{"formula": "stibnite Sb2S3", "sg": "Pnma", "case": "Mn substituting for Sb (5-fold site), 1 in 16", "xc": "r2SCAN+rVV10", "total spin moment per cell [μB]": 4, "largest atomic spin magnetic moment [μB]": 3.737}
{"formula": "La-Y-Au compound La₄YAu₅", "sg": "No. 123", "xc": "PBEsol", "remark": "without LO-TO splitting", "highest phonon wavenumber at q = 0 (without LO–TO splitting) [cm^-1]": 146}